[B2GP-PLYP-D3(BJ)//ωB97X-D3(BJ)] gas-phase dissociative ionization e⁻ + Hthd → (CH3)3CC(O)CHC(OH)C(CH2)(CH3)2⁺ (rearranged) + H + 2 e⁻, parent molecule: 2,2,6,6-tetramethyl-3,5-heptanedione (enol) (remark: this method's mean absolute error is over its lab check's limit): thermochemical threshold at 0 K = 9.47 eV
[r²SCAN-D4//ωB97X-D3(BJ)] gas-phase ion-pair formation e⁻ + InF3(SMe2) → InF3⁻ + Me2S⁺ + e⁻ (remark: not checked against measurements): thermochemical threshold at 0 K = 7.18 eV
[B2GP-PLYP-D3(BJ)//ωB97X-D3(BJ)] electron-attachment-induced fragmentation of vapor-phase SiOCl(OH) into SiO(OH)⁻ and neutral Cl (remark: not checked against measurements): thermochemical threshold at 0 K = 1.94 eV
[PBE0-D3(BJ)//ωB97X-D3(BJ)] gas-phase dissociative electron attachment e⁻ + 1,2,4,5-C6H2F4 → C6HF4 (SMILES Fc1[c]c(F)c(F)cc1F) + H⁻, parent molecule: 1,2,4,5-tetrafluorobenzene (remark: not checked against measurements): thermochemical threshold at 0 K = 4.31 eV
[ωB97M-V//ωB97X-D3(BJ)] electron-attachment-induced fragmentation of vapor-phase RuOF₂ into RuOF⁻ and neutral F (remark: not checked against measurements; a ground state's spin is unsure): thermochemical threshold at 0 K = 2.20 eV
[B2GP-PLYP-D3(BJ)//ωB97X-D3(BJ)] gas-phase ion-pair formation e⁻ + ZnH(hmds) → Zn(hmds)⁺ + H⁻ + e⁻, hmds: bis(trimethylsilyl)amido (remark: not checked against measurements): thermochemical threshold at 0 K = 10.23 eV
[B2GP-PLYP-D3(BJ)//ωB97X-D3(BJ)] gas-phase dissociative electron attachment e⁻ + nBuSH → CH3CH2CH2CH2S⁻ + H, parent molecule: 1-butanethiol (remark: not checked against measurements): thermochemical threshold at 0 K = 1.70 eV
[PBE0-D3(BJ)//ωB97X-D3(BJ)] gas-phase dissociative electron attachment e⁻ + Ru(iPrCp) → Ru + iPrCp⁻ (remark: not checked against measurements; an atom's spin-orbit lowering may be too small): thermochemical threshold at 0 K = 1.42 eV
[r²SCAN-D4//ωB97X-D3(BJ)] gas-phase dissociative ionization e⁻ + SeMeBr → SeMe + Br⁺ + 2 e⁻ (remark: not checked against measurements): thermochemical threshold at 0 K = 14.04 eV
[CCSD(T)//ωB97X-D3(BJ)] electron-attachment-induced fragmentation of vapor-phase La(SiH₃)Cl₂ into La(SiH₃)Cl⁻ and neutral Cl (remark: not checked against measurements; spin-contaminated): thermochemical threshold at 0 K = 3.83 eV
[r²SCAN-D4//ωB97X-D3(BJ)] gas-phase dissociative electron attachment e⁻ + GeH3(NHtBu) → GeH3 + NHtBu⁻ (remark: not checked against measurements): thermochemical threshold at 0 K = 2.40 eV
[PBE0-D3(BJ)//ωB97X-D3(BJ)] the gas-phase ion-pair formation e⁻ + WOI → WO⁺ + I⁻ + e⁻ (remark: not checked against measurements): thermochemical threshold at 0 K = 8.13 eV
[ωB97M-V//ωB97X-D3(BJ)] ion-pair dissociation of gaseous FeCl into Fe⁺ and Cl⁻ by electron impact (remark: not checked against measurements; a ground state's spin is unsure): thermochemical threshold at 0 K = 7.82 eV
[PBE0-D3(BJ)//ωB97X-D3(BJ)] electron-induced heterolytic cleavage of gas-phase Co(NH₂) into the Co cation and the NH₂ anion (remark: not checked against measurements): thermochemical threshold at 0 K = 9.79 eV
[r²SCAN-D4//ωB97X-D3(BJ)] the gas-phase ion-pair formation e⁻ + SiHCl3 → SiCl3⁺ + H⁻ + e⁻ (remark: not checked against measurements): thermochemical threshold at 0 K = 10.97 eV
[PBE0-D3(BJ)//ωB97X-D3(BJ)] dissociative electron capture by gaseous SiClI to give SiCl + I⁻ (remark: not checked against measurements): thermochemical threshold at 0 K = 0.01 eV
[B2GP-PLYP-D3(BJ)//ωB97X-D3(BJ)] dissociative electron capture by gaseous CHF₂CHF to give CHF₂CH + F⁻, parent molecule: 1,2,2-trifluoroethyl radical (remark: not checked against measurements): thermochemical threshold at 0 K = 1.78 eV
[ωB97M-V//ωB97X-D3(BJ)] gas-phase ion-pair formation e⁻ + SiMe2Br → SiMe2⁺ + Br⁻ + e⁻ (remark: not checked against measurements): thermochemical threshold at 0 K = 7.44 eV
[PBE0-D3(BJ)//ωB97X-D3(BJ)] gas-phase ion-pair formation e⁻ + RuCpEt → RuCp⁺ + C2H5⁻ + e⁻ (remark: not checked against measurements): thermochemical threshold at 0 K = 9.16 eV
[PBE0-D3(BJ)//ωB97X-D3(BJ)] gas-phase ion-pair formation e⁻ + GaMe2(acac) → GaMe2⁺ + acac⁻ + e⁻, acac: acetylacetonato (remark: not checked against measurements): thermochemical threshold at 0 K = 7.80 eV
[ωB97M-V//ωB97X-D3(BJ)] gas-phase ion-pair formation e⁻ + SbH2(NMe2) → SbH(NMe2)⁺ + H⁻ + e⁻ (remark: not checked against measurements): thermochemical threshold at 0 K = 8.68 eV
[PBE0-D3(BJ)//ωB97X-D3(BJ)] gas-phase dissociative ionization e⁻ + BH3(py) → BH3⁺ + pyridine + 2 e⁻, py: pyridine (remark: not checked against measurements): thermochemical threshold at 0 K = 13.24 eV
[PBE0-D3(BJ)//ωB97X-D3(BJ)] the gas-phase dissociative ionization e⁻ + GaCl2(StBu) → GaCl(StBu)⁺ + Cl + 2 e⁻ (remark: not checked against measurements): thermochemical threshold at 0 K = 11.16 eV
[r²SCAN-D4//ωB97X-D3(BJ)] gas-phase reaction e + ZrH₃(SH) → SH⁺ + ZrH₃ + 2e (remark: not checked against measurements): thermochemical threshold at 0 K = 14.38 eV